Simulation summary

Fe$_{3}$Co(0 1 0) surface (Immm), 5.9 Å thick by LDA (remark: doubtful: it includes the strain energy of another functional's geometry) => surface energy 3.05 J/m2
CaMn$_{2}$P$_{2}$(11-20) surface (P-3m1), 7.5 Å thick by r2SCAN (remark: doubtful: it includes the strain energy of another functional's geometry) => surface energy 1.13 J/m2
AcN(10-10) surface (P6$_{3}$mc), 11.0 Å thick by PET-OMat-S (machine-learned potential) => surface energy 0.61 J/m2
WMoN$_{2}$(11-20) surface (P3m1), 7.3 Å thick by PBEsol => surface energy 1.60 J/m2
Ga$_{2}$AlSbAs$_{2}$(0 1 0) surface (Imm2), 12.5 Å thick by PBE => surface energy 0.55 J/m2
SnSiO$_{4}$(0 1 0) surface (Cmmm), 16.1 Å thick by MACE-MPA-0+D3(BJ) (machine-learned potential) => surface energy 1.52 J/m2
PtAs(11-20) surface (P6$_{3}$/mmc), 5.8 Å thick by r2SCAN+rVV10 (remark: doubtful: it includes the strain energy of another functional's geometry) => surface energy 0.96 J/m2
ZrRuN2 (R-3m), (11-20) surface, 9.9 Å film by PBEsol => surface energy 3.07 J/m2
TaPt$_{3}$(1 0 0) surface (Pmmn), 4.6 Å thick by CHGNet 0.3.0 (machine-learned potential) => surface energy 0.84 J/m2
LaTiGe$_{2}$(0 0 1) surface (Cmcm), 10.4 Å thick by PET-OMat-S (machine-learned potential) => surface energy 1.16 J/m2
TiNbGe$_{2}$(0 1 0) surface (Cmmm), 4.7 Å thick by MACE-MPA-0 (machine-learned potential) => surface energy 0.99 J/m2
Na$_{2}$SeO$_{4}$(0 1 0) surface (Fddd), 7.8 Å thick by vdW-DF-cx (remark: doubtful: it includes the strain energy of another functional's geometry) => surface energy 0.60 J/m2
rock-salt ScP(0 0 1) surface (Fm-3m), 13.3 Å thick by BLYP (remark: doubtful: it includes the strain energy of another functional's geometry) => surface energy 0.49 J/m2
hcp Ni(0001) surface (P6$_{3}$/mmc), 8.0 Å thick by WC (remark: doubtful: it includes the strain energy of another functional's geometry) => surface energy 2.17 J/m2; vs experiment: Ni (Fm-3m): mean surface energy 1.82 J/m²
HfTiO$_{4}$(1 0 0) surface (P-42$_{1}$m), 4.7 Å thick by PBE (remark: doubtful: it includes the strain energy of another functional's geometry) => surface energy 0.89 J/m2
Li$_{2}$Mg(1 0 0) surface (Cmcm), 4.9 Å thick by PBEsol (remark: doubtful: it includes the strain energy of another functional's geometry) => surface energy 0.51 J/m2
PtCoO2 (R-3m), (11-20) surface, 4.2 Å film by PET-MAD-S 1.6 (machine-learned potential) => surface energy 2.19 J/m2
Cr$_{3}$TaCN$_{3}$(11-20) surface (P3m1), 6.9 Å thick by PBEsol (remark: doubtful) => surface energy 2.57 J/m2
α-ZrSi(1 0 0) surface (Pnma), 3.5 Å thick by PBE (remark: doubtful: it includes the strain energy of another functional's geometry) => surface energy 2.31 J/m2
TiO2 (Pnma), (010) surface, 3.7 Å film by PBEsol => surface energy 0.38 J/m2; vs experiment: TiO2 (rutile, P42/mnm): mean surface energy 2.2 J/m² (calorimetry)
Li$_{2}$ClF(1 1 0) surface (P4/mmm), 7.2 Å thick by PBE (remark: doubtful: the cells may differ in a second way, such as a distortion that only some of them made, so their differences needn't come from the stated change) => surface energy -0.09 J/m2
Ir$_{2}$Cu(1 0 1) surface (I4/mcm), 3.5 Å thick by PET-OMAD-S (machine-learned potential) => surface energy 1.69 J/m2
BaZnAsF (P4/nmm), (100) surface, 4.2 Å film by PBEsol => surface energy 0.64 J/m2
W2Mo (C2/m), (100) surface, 14.3 Å film by PET-OMat-S (machine-learned potential) => surface energy 3.53 J/m2
L12-ordered Fe$_{3}$Pt(1 1 1) surface, 4.3 Å thick by PET-OMat-S (machine-learned potential) => surface energy 1.93 J/m2
α-quartz GeO$_{2}$(0001) surface, 9.5 Å thick by rigid-ion Morse (force field) => surface energy 1.22 J/m2
In$_{4}$GaAlN$_{6}$(0 1 0) surface (Cm), 15.3 Å thick by PBEsol => surface energy 1.59 J/m2
Na$_{4}$SnS$_{4}$(0 0 1) surface (P-42$_{1}$c), 10.5 Å thick by PBE => surface energy 0.35 J/m2
Si$_{2}$CGe(11-20) surface (P3m1), 3.4 Å thick by PBEsol => surface energy 0.52 J/m2
MgCd$_{4}$Te$_{5}$(1 0 0) surface (Imm2), 7.0 Å thick by PBE => surface energy 0.24 J/m2
InAlN2 (I-42d), (110) surface, 6.6 Å film by PBE (remark: doubtful: it includes the strain energy of another functional's geometry) => surface energy 1.81 J/m2
AuAg$_{3}$(0001) surface (P6$_{3}$/mmc), 9.6 Å thick by PET-OMAD-S (machine-learned potential) => surface energy 0.97 J/m2